DFT results

r2SCAN on HSE06 geometries predicts that a tellurium dopant on an oxygen site in bixbyite indium oxide [Ia-3, No. 206] (charge +1, spin 1/2, about C1 symmetry, nucleus: In with 6 O at 2.12 to 2.25 Å, 4.24 Å from the atom with the most spin) (remark: this charge is never the stable one; the isotropic part lacks core polarization) has a ¹¹⁵In isotropic hyperfine constant of 111 MHz and a ¹¹⁵In dipolar hyperfine coupling T (A∥ = A_iso + 2T) of 5.64 MHz.